DFT results

When Th2Ru9B6 in P6/mmm (no spin) is calculated with r2SCAN, the volume is 13.8 Å³/atom. When NaLaHgF6 in P3 is calculated with DD-r2SCANH with spin-orbit coupling, the excess of the least direct gap over the band gap by DD-r2SCANH is 0.18 eV. In experiments on NaMnO2 (β, Pmmn), the density is 4.2 g/cm³. When sodium manganese(III) oxide in P2_1/c is calculated with PBE, the density is 3.90 g/cm³, the energy above competing phases is 32 meV/atom and the cohesive energy is 4.50 eV/atom. We ran r2SCAN+U on MgFeF6 in P4_2nm and found that its density is 3.30 g/cm³ and its energy above competing phases is 44 meV/atom. When Mn2Co2Zn in P4/m is calculated with r2SCAN, the largest atomic moment is 3.34 μB, the magnetisation is 1.81 T, the size of the spin polarisation at Fermi level is 30 % and the lead of parallel spins over the best other order is 47 meV per magnetic atom. We ran r2SCAN on Rb2NiAs2 in Pnma and found that its calculated band gap is 1.03 eV. When Pt9B in P-31m is calculated with PBE, the energy of formation is -0.06 eV/atom. When IrBS3 in P-31m is calculated with r2SCAN, the energy of formation is -0.45 eV/atom. We ran PBE on ZrTiAs in I4/mmm and found that its calculated band gap is 0.00 eV. When Na3LiCl4 in Pm-3m is calculated with r2SCAN, the density is 2.16 g/cm³, the energy above competing phases is 23 meV/atom and the cohesive energy is 3.32 eV/atom. When Na2HgSe2 in Ibam is calculated with r2SCAN+rVV10, the net moment is 0.00 μB/atom. We ran r2SCAN on wurtzite manganese monoxide and found that its calculated least direct gap is 0.66 eV. When Cs2GeS3 in C2/m is calculated with r2SCAN+rVV10, the bulk modulus is 18 GPa. When TaVN2 in P63/mmc is calculated with r2SCAN, the volume is 9.9 Å³/atom. We ran HSEsol on LiAg3Sn2Te4 in P4mm and found that its volume is 25.4 Å³/atom. We ran r2SCAN on La2FeGaO6 in R-3 and found that its volume is 12.0 Å³/atom. When Mn5Sb2O12 in I4_1/acd is calculated with r2SCAN (remark: the magnetic order is undecided), the largest atomic moment is 4.19 μB, the magnetisation is 0.00 T and the lead of parallel spins over the best other order is -24 meV per magnetic atom. When Sr2CuO3 in Immm is calculated with PBE, the density is 5.34 g/cm³, the energy above competing phases is -27 meV/atom and the cohesive energy is 4.76 eV/atom. When hexagonal MnNiGe is calculated with r2SCAN, the volume is 13.0 Å³/atom. We ran r2SCAN on LuTiTaB6 in P6mm (non-spin-polarized) and found that its density is 9.15 g/cm³, its cohesive energy is 6.94 eV/atom and its states at Fermi level is 0.13 per eV per atom. We ran r2SCAN+rVV10 on LiF·2H2O in I-42d and found that its volume is 8.5 Å³/atom. We ran G0W0 with spin-orbit coupling on BiHgF5 in P3m1 and found that its calculated band gap is 3.72 eV. Experimentally, Li2ZnSiS4 (orthorhombic) has a band gap of 3.9 eV. When Li2ZnSiS4 in Pc is calculated with DD-r2SCANH with spin-orbit coupling, the calculated band gap is 5.47 eV. When Cs2CuMnF6 in I4/mmm is calculated with r2SCAN+U, the density is 5.04 g/cm³ and the energy above competing phases is 1 meV/atom. We ran HSE06 on Cs2BeSiO4 in Cm and found that its calculated least direct gap is 5.16 eV. When LiV2O4 in Fd-3m (element: Li) is calculated with r2SCAN, the mean binding energy of Li in the voids is 2.06 eV per atom, the mean voltage on filling with Li is 2.06 V, the swelling on filling with Li is 0.6 %, the energy above rivals once filled with Li is 38 meV per atom and the largest strain on filling it with Li is 0.2 %. We ran r2SCAN+rVV10 on MgPdF6 in P-1 and found that its shear modulus is 21 GPa and its Young's modulus is 52 GPa. We ran r2SCAN on Sr3Fe2TeO9 in P-3c1 and found that its energy of formation is -2.29 eV/atom. We ran G0W0 with spin-orbit coupling on orthorhombic dibarium silicate in Pnma and found that its calculated band gap is 7.47 eV. When YPtAs-type BaPtAs in P6_3/mmc is calculated with r2SCAN+rVV10, the net moment is 0.00 μB/atom. When CaSn2Cl6 in P3 is calculated with optB86b-vdW, the volume is 26.4 Å³/atom. When La5FeGe3 in P6_3/mcm is calculated with r2SCAN, the volume is 28.4 Å³/atom.